Simulation summary

Within DFT-r2SCAN, Cs$_2$Ac$_2$SeS$_3$ (No. 6) (+1.6% uniaxial strain along [100], other dimensions held) is found to have an E$_{strain}$ of 1.889 meV atom⁻¹ and a σ$_{uniaxial}$ (tensile > 0) of 1.035 GPa.
RbZnAs (No. 194) was studied in DFT-r2SCAN, where its effective mass of electrons equals 0.08 m_e.
CdI2-type HfS$_2$ (+1.2% uniaxial strain along [1-100]) was studied in r2SCAN+D3(BJ), where its lattice parameter a equals 3.651 Å, its unit cell dimension c equals 5.852 Å, its mass density equals 6.008 g/cm³, its mean NN distance equals 2.535 Å, its minimum distance from Hf to its nearest neighbors equals 2.535 Å and its largest Hf–ligand distance in the first coordination shell equals 2.545 Å. As measured, unstrained HfS2 (CdI2 type, P-3m1) has a = 3.635 Å. As measured, unstrained HfS2 (hexagonal, P-3m1) has a density of 6.03 g/cm³ (theoretical density).
CaYAgTe3 (Cmcm) was studied in DFT-r2SCAN, where its heat of formation equals -1.35 eV atom⁻¹.
Ge$_3$STe$_2$ (No. 8) was studied in DFT-PBEsol, where its calculated minimum direct band gap equals 0.467 eV.
Within DFT-r2SCAN, Cs2NaGaH6 (Fm-3m) is found to have a heat of formation of -0.22 eV atom⁻¹.
Within DFT-HSE06, BaHfBi2 (R-3m) (+2% biaxial strain in the (0001) plane, other dimensions held) is found to have a calculated band gap E$_g$ of 0.00 eV.
MgSnZn$_2$Te$_4$ (No. 82) (on the lattice of CdSnZn2Te4) was studied in DFT-PBEsol, where its calculated band gap E$_g$ equals 0.66 eV.
Within r2SCAN+D3(BJ), Na2SiSO6 (R3) is found to have an effective mass of electrons of 0.64 m_e.
Within SCAN, CoSb$_2$ (No. 140) is found to have a DOS near E$_F$ (about ±0.2 eV) of 0.841 states/eV per atom.
Within DFT-PBEsol, Pd$_3$Cu$_5$ (No. 65) (+1.6% uniaxial strain along [001]) is found to have a lowest Γ-point phonon frequency excluding acoustic modes (imaginary reported as negative) of 69.51 cm⁻¹.
VTiCN (No. 160) (at 7.5 GPa) was studied in PET-OMat-S (machine-learned potential), where its atomic volume equals 9.1 Å³ per atom.